Computed values

| formula | space group | system | theory | remark | result |
|---|---|---|---|---|---|
| 4H-SiC(0001), with one OH on each top Si atom | - | ordered monolayer of the silanetriol C8H20O3Si (O-H* + R-Si(OH)3 → O-Si(OH)2R* + H2O, R = octyl) | rev-vdW-DF2 | this kind of calculation missed its lab check; on the hexagonally stacked one of this polytype's two terraces; the silanes aren't cross-linked | packing density with the lowest energy per molecule among 3.49, 4.07 and 4.88 3.49 molecules/nm² |
| elementary step CH3NCH* → CH2NCH* + H* at the Al/Ir-terminated (110) surface of IrAl | - | - | optB88-vdW//rev-vdW-DF2 | not checked against measurements | reaction energy for separately adsorbed reactants and products 0.36 eV |
| bare Ru(0001) versus methylated amorphous SiO2 (a model of SiOCH), with 2.8 Si-CH3 and 1.4 OH per nm² | - | initial uptake of bis(ethylcyclopentadienyl)ruthenium after the inhibitor bis(dimethylamino)dimethylsilane (100 Pa; a full layer wherever it stays), precursor at 10 Pa | transition-state theory on optB88-vdW//r2SCAN+rVV10 (no better than guessing on published processes) | r2SCAN+rVV10 missed its lab check on sticking probabilities; first steps on ideal surfaces, not a film's selectivity; one patch of a glass that a learned potential made; the slab may have a lower form; this approach missed its lab check on selectivity; uptake on Ru(0001) is rough; uptake on SiOCH may be too high | orders of magnitude by which uptake on Ru(0001) is faster than on SiOCH at 150 °C 19.3; orders of magnitude by which uptake on Ru(0001) is faster than on SiOCH at 250 °C 14.5; orders of magnitude by which uptake on Ru(0001) is faster than on SiOCH at 350 °C 11.3 |
| gaseous TaCl(OEt)⁺ | - | cation of: chloro(ethoxo)tantalum | ωB97M-V//ωB97X-D3(BJ) | a ground state's spin is unsure | spin multiplicity of the ground state 3 |
| dissociation of adsorbed HCOOH into adsorbed CHOH and O on Mo(111) | - | - | optB88-vdW//rev-vdW-DF2 | not checked against measurements | reaction energy for separately adsorbed reactants and products -0.49 eV |
| glassy InGaZnO4 | - | 11 non-hydroxyl O atoms (those within 4 Å of the defect) at interstitial H (charge +1; as a hydroxyl; nearest metals Zn at 2.3 Å, In at 2.5 Å, Zn at 2.6 Å, Ga at 2.6 Å and Zn at 2.8 Å) | r2SCAN | not checked against measurements; a learned potential made the glass; without the cell's charged background, about 0.2 eV higher per unit of positive charge | average initial-state O 1s core-level binding energy shift relative to the same atoms in the defect-free structure 0.11 eV |
| a-HfO2 (6.7 OH/nm²) | - | reaction O-H* + Hf(NEtMe)4 → O-Hf(NEtMe)3* + HNEtMe (Hf(NEtMe)4 = tetrakis(ethylmethylamido)hafnium) at a full inhibitor layer of (dimethylamino)trimethylsilane (bound by SiMe3(NMe2) + H* → SiC3H9* + C2H7N; 2.5 per nm²), less one molecule per cell,, 1.19 nm² cell, gas at 10 Pa | transition-state theory on r2SCAN+rVV10 | not checked against measurements; crowded by its periodic images; one patch of a glass that a learned potential made; the top may be a constrained point on the way into the layer; with estimated vibrations | Arrhenius activation energy of the surface reaction starting from the adsorbed state at 250 °C 0.49 eV; log10(A / s⁻¹) for the reaction from the adsorbed state at 250 °C 8.0; common logarithm of the forward reaction rate coefficient (per second, from the adsorbed state) at 250 °C 3.3 |
| pristine α-Al2O3(0001) | - | reaction AlCl3* + pyridine(g) → AlCl3(py)* (py = pyridine) at a top Al atom (originally bonded to 3 O), 1.37 nm² cell | ωB97M-V//r2SCAN+rVV10 | not checked against measurements; a state may be metastable | ΔE_uptake of the ligand 1.37 eV |
| quartz (silica) | P3221, no. 154 | F in an interstitial position (F_i), charge -1 | r2SCAN | such values missed their lab check; the frozen core may make Si's shifts 10 to 20% too large | initial-state shift in Si 2p core-electron binding energy (ΔCEBE) from its perfect-crystal value, for a single atom 1.7 Å from the defect center -1.26 eV; Si 2p binding energy shift from the defect-free crystal in the initial-state approximation, for one atom 2.8 Å from the defect centre (lower value of 2 site types at this distance) -1.10 eV; Si 2p BE shift vs. defect-free bulk in the initial-state approximation (single atom 2.8 Å from the defect centre, higher-valued of 2 environments at this distance) -0.73 eV; initial-state shift in Si 2p core-electron binding energy (ΔCEBE) from its perfect-crystal value, for a single atom 2.9 Å from the defect center -1.08 eV; initial-state shift in Si 2p core-electron binding energy (ΔCEBE) from its perfect-crystal value, for a single atom 3.0 Å from the defect center -0.77 eV; initial-state shift in Si 2p core-electron binding energy (ΔCEBE) from its perfect-crystal value, for a single atom 3.3 Å from the defect center -0.77 eV |
| O vacancy decorated with 2 H atoms close to the a-Al2O3/bixbyite-In2O3(001) interface | - | 7.3 Å into the bixbyite In2O3 from interface 1 | HSE06 | one site in one model; the passivant doesn't stay bonded at the defect | total spin moment in charge state +4 0.00 Bohr magnetons |
| Si(OSiH3)2F–OSiH3 + H2O (aqueous Si–O cleavage assisted by HF, SiO2 cluster model) | - | 3 further explicit waters, etchant at 1 mol/L, associative path | LC-ωPBE-D3(BJ)/SMD//B3LYP-D4 | this method missed its lab check | relative Gibbs energy of the pre-reactive complex (25 °C, separated reactants as zero) 28.9 kJ/mol; activation free energy from the separated reactants to the first transition state (Si–O bond formation) at 25 °C 60.6 kJ/mol; free energy of the adduct intermediate relative to the isolated reactants at 25 °C 49.9 kJ/mol; ΔG(TS2, Si–O cleavage + 3 H transfers) vs. separated reactants at 25 °C 68.1 kJ/mol; ΔG of the product complex vs. separated reactants (25 °C) 37.8 kJ/mol |
| second transition state in the aqueous cleavage of the Si-O bond of Si-OH at a corner of the cube Si8O12, whose other corners bear H (a cluster model of SiO2) by HF2⁻ | - | 3 further explicit waters, etchant at 1 mol/L, associative path; at this point: Si-O breaks | B3LYP-D4/C-PCM | - | Si(central)–O(leaving) bond length 2.319 angstrom; imaginary frequency (absolute value) 153 cm-1 |
| reaction Rh(EtCp)(cod)* + O* → Rh(cod)* + cyclo[C(CH2CH3)(O)CHCHCHCH]* on Rh(111) | - | cod: 1,5-cyclooctadiene | r2SCAN+rVV10//rev-vdW-DF2 | the same calculation in rev-vdW-DF2 missed its lab check; the path may rise further; only an estimate, as no saddle converged; the slab's lower magnetic state isn't used | E_act vs. separately adsorbed reactants 0.70 eV |
| Cu(cyclo[CH2CH2CHCHCH2CHCHCH]) adsorbed on Al-terminated θ-CuAl2(001) | - | - | RPBE//rev-vdW-DF2 | the same calculation in rev-vdW-DF2 missed its lab check | formation energy w.r.t. Cu(s) + CH4(g) + H2(g) 9.70 eV |
| IrCp adsorbed on Ir(111) precovered with 5.8 O per nm² | - | 1.03 nm² cell | r2SCAN+rVV10//rev-vdW-DF2 | the same calculation in rev-vdW-DF2 missed its lab check on clean surfaces | formation energy w.r.t. Ir(s) + CH4(g) + H2(g) 5.65 eV; coverage-induced change in adsorption energy from the clean surface (positive if weaker) 0.25 eV |
| bare copper(111) | - | tricarbonyl(trimethylenemethane)ruthenium adsorbed on a full inhibitor layer of ethanol (bound by EtOH → C2H5O* + ½ H2; 4.7 per nm²), less one molecule per cell,, 1.48 nm² cell | optB88-vdW//r2SCAN+rVV10 | not checked against measurements; the inhibitors move aside, over an unknown barrier | E_ads of the molecule (negative = bound) -0.76 eV |